Calculated properties

When Nb4CN3 (space group Pm-3m) is calculated with DFT-PBEsol (remark: doubtful: the cell and its end members may not have kept one structure), the energy of mixing from NbC and NbN in the Fm-3m structure is -0.990 meV/atom.